DFT results

Calculations on Ta2Mo2O11 [R-3m] with r2SCAN+rVV10 yield an in-plane (ab) electron effective mass of 0.68 mₑ and an electron effective mass along c of 1.9 mₑ.

Calculations on Ga2InPdSc4 [R-3m] with r2SCAN meta-GGA yield a Re εr at 633 nm wavelength of 1.9 and an ε″(633 nm) of 15.

With r2SCAN meta-GGA, we obtain for Rb3IrF8 [P63mc] a ⟨q_Bader⟩(Rb) of 0.91 e, a ⟨q_Bader⟩(Ir) of 2.44 e and a ⟨q_Bader⟩(F) of -0.65 e.

With r2SCAN meta-GGA, we obtain for RuNi8 [I4/mmm] an avg. Im ε_inter for λ from 800 to 2500 nm of 53.

Calculations on AlSr3Si3 [C2/m] with r2SCAN meta-GGA yield an ε2^inter(3 eV) of 15 and an ε2^inter(5 eV) of 6.2.

With r2SCAN+rVV10, we obtain for Bi2Pd2Ba [I4/mmm] a CIE L* of 77, an a* of -7, a b* (CIELAB color) of 10 and a C* of 12.

Calculations on C8H16Cl2S2Se [C2/c] with r2SCAN+rVV10 yield a zz component of the Cl electric-field-gradient tensor in its principal axis system of 19.1 ×10²¹ V/m², a Cl-site field-gradient asymmetry parameter of 0.19, a magnitude of CQ(Cl) of 37.7 MHz and a highest nuclear quadrupole resonance frequency of chlorine of 19.0 MHz.

Calculations on UTlO3 [Pm-3m] with r2SCAN+U yield an occupation n_6s per Tl atom of 1.8, a Tl 6s-band center vs. VBM (occupied states) of -3.25 eV, an occupation n_6p per Tl atom of 0.5, a Tl 6p-band center vs. VBM (occupied states) of -3.18 eV, an occupation n_6d per U atom of 1.6 and a U 6d-band center vs. VBM (occupied states) of -4.17 eV.

With r2SCAN shifted to the HSE06 gap, we obtain for CuLiNa2O2 [P4_2/mnm] a long-wavelength index of refraction of 1.78, an electronic contribution to the dielectric constant of 3.18, a refractive index at a wavelength of 589 nm of 1.84, a long-wavelength refractive-index anisotropy of 0.001, a birefringence Δn at 589 nm of 0.004 and an Abbe coefficient of 20.

With r2SCAN meta-GGA, we obtain for Re4Sr7O19 [C2/m] a 44 component of the elastic stiffness tensor in Voigt notation of 60.4 GPa, a 55 component of the elastic stiffness tensor in Voigt notation of 69.7 GPa, a 66 component of the elastic stiffness tensor in Voigt notation of 41.0 GPa, a 15 component of the elastic stiffness tensor in Voigt notation of -0.5 GPa, a 25 component of the elastic stiffness tensor in Voigt notation of -6.4 GPa and a 35 component of the elastic stiffness tensor in Voigt notation of 2.2 GPa.

Calculations on OsLi6RbO6 [R-3m] with r2SCAN meta-GGA yield a cohesive energy per atom with spin-orbit coupling (SOC) of 4.36 eV per atom.

Calculations on CrB-type NbB [Cmcm] with r2SCAN meta-GGA yield a width of the hyperbolic frequency range of 0.00 eV and an avg. Im ε_inter for λ from 800 to 2500 nm of 34.